DFT results

rev-vdW-DF2 predicts that RuCl2(CO)3 adsorbed on Al-terminated RuAl(100) (remark: some starts fell apart, so it may be short-lived) has a smallest bond length between Ru of the adsorbate and Al of the surface of 2.78 Å, a smallest bond length between O of the adsorbate and Al of the surface of 2.10 Å, a smallest bond length between Cl of the adsorbate and Al of the surface of 2.33 Å, a maximum Ru-C bond length within the adsorbate of 1.98 Å, a maximum C-O bond length within the adsorbate of 1.20 Å and a maximum Ru-Cl bond length within the adsorbate of 2.59 Å.